| formula | system | theory | remark | Si-H bond length (min) [Å] | largest bonded Si–H distance [Å] | internuclear distance of the silicon-chlorine bond [Å] | d_min(Si_ads–Cu_surf) [Å] | longest Si–Cu bond length to the surface [Å] | z coordinate relative to the highest non-hydrogen atom of the slab without adsorbate [Å] |
|---|---|---|---|---|---|---|---|---|---|
| pristine Cu(100) | Si atom (in ClH2Si; bonded to 2 H and Cl, and to 2 Cu of the surface) of reacted SiH2Cl2 (split into ClH2Si (on Cu) and Cl (on Cu)), adsorbate coverage of 0.99 per nm² | r2SCAN+rVV10 | other products may be lower | 1.49 | 1.60 | 2.17 | 2.25 | 2.37 | 1.9 |